DFT results

TS1 for Sc-O cleavage of Sc(OH)$_2$(H$_2$O)-OSc(OH)$_2$(H$_2$O) (Sc$_2$O$_3$ cluster model) by HF + H$_3$O⁺ in aqueous solution, 3 further explicit waters, etchant at 1 mol/L, its parts already together, a path on which the metal first binds the new group; at this point: Sc-F forms by ωB97M-V/SMD//B3LYP-D4 → Wiberg bond order (WBO) of the scandium–oxygen bond to the leaving group 0.51, IAO-derived charge of the scandium center 1.45 e, IAO charge q(O) of the leaving atom -0.83 e, WBI(Sc–F, forming) 0.09
first-formed intermediate in the aqueous reaction of HF$_2$⁻ with the Sc$_2$O$_3$ model cluster Sc(OH)$_2$(H$_2$O)-OSc(OH)$_2$(H$_2$O) that breaks the scandium–oxygen bond, 3 further explicit waters, etchant at 1 mol/L, a path on which the metal first binds the new group; at this point: with the bond whole and a new group other than water on the metal by ωB97M-V/SMD//B3LYP-D4 → Wiberg bond order (WBO) of the scandium–oxygen bond to the leaving group 0.37, IAO-derived charge of the scandium center 1.36 e, IAO charge q(O) of the leaving atom -0.86 e, Wiberg bond order of the new Sc–F bond 0.60